diamond cubic silicon in Fd-3m, substitutional Ni atom, charge +1, spin 1/2, about C3v symmetry, nucleus: Si with 1 Ni at 2.29 Å and 3 Si at 2.35 to 2.39 Å, 2.29 Å from the atom with the most spin, mean of 3 alike by r²SCAN on HSE06 geometries (remark: sensitive to the k-mesh) → spin density integrated over the atom's Voronoi cell 0.031 electrons
beta-silicon nitride, O dopant on a N site neighboring a Mg dopant on a Si site, charge 0, spin 1/2, on the N site with 3 Si at a mean 1.74 Å, about C1 symmetry, nucleus: Si with 4 N at 1.72 to 1.74 Å, 1.74 Å from the atom with the most spin, the higher in isotropic coupling's size of 2 such by r²SCAN on HSE06 geometries → spin density integrated over the atom's Voronoi cell -0.001 electrons
HfO2 in Pca21, N on O's site, charge 0, spin 1/2, on the O site with 3 Hf at a mean 2.10 Å, about C1 symmetry, nucleus: Hf with 6 O at 2.04 to 2.23 Å and 1 N at 2.18 Å, 2.18 Å from the atom with the most spin by DFT-HSE06 (remark: the electron may be partly the host's own) → spin density integrated over the atom's Voronoi cell -0.005 electrons, s-orbital spin population in the atom's PAW sphere -0.001 electrons, integrated d spin density inside the atomic PAW sphere -0.008 electrons
4H-silicon carbide in P63mc, Fe dopant on a Si site, 4H polytype, charge -2, spin 2, on the hexagonal site of Si, about Cs symmetry, nucleus: Si with 4 C at 1.82 to 1.91 Å, 3.07 Å from the atom with the most spin, mean of 2 alike, the lower in isotropic coupling's size of 2 such by r²SCAN on HSE06 geometries (remark: sensitive to the k-mesh) → spin density integrated over the atom's Voronoi cell 0.016 electrons
α-quartz SiO2 in P3221, C on Si's site next to interstitial Cu, charge +2, spin 1/2, about C1 symmetry, nucleus: Cu with 3 O at 1.80 to 2.14 Å and 1 Si at 2.61 Å, part of the defect and with the most spin by DD-PBE0 on HSE06 geometries → spin density integrated over the atom's Voronoi cell 0.834 electrons
HfZrO4 in Pc, N on O's site, polar orthorhombic phase, Hf and Zr in alternate (001) planes, charge 0, spin 1/2, on the O site with 2 Hf and 1 Zr at a mean 2.11 Å, about C1 symmetry, nucleus: Hf with 1 N at 2.10 Å and 6 O at 2.11 to 2.24 Å, 2.1 Å from the atom with the most spin by r²SCAN on HSE06 geometries (remark: this charge is never the stable one) → spin density integrated over the atom's Voronoi cell -0.005 electrons
cassiterite (tin dioxide), Al dopant on a Sn site, charge +1, spin 1, about C1 symmetry, nucleus: Sn with 6 O at 2.06 to 2.08 Å, 4.67 Å from the atom with the most spin by r²SCAN on HSE06 geometries → spin density integrated over the atom's Voronoi cell 0.000 electrons